CCSD(T) on pairs of molecules (with Hartree-Fock, MP2 and D4 for the rest) run on monoclinic H2 O4 S1 (C2/c, No. 15) finished: lattice energy by CCSD(T) = 103.9 kJ/mol
CCSD(T) on pairs of molecules (with Hartree-Fock, MP2 and D4 for the rest) run on rhombohedral F3 H1 Si1 (R3m, No. 160) finished: lattice energy by CCSD(T) = 28.7 kJ/mol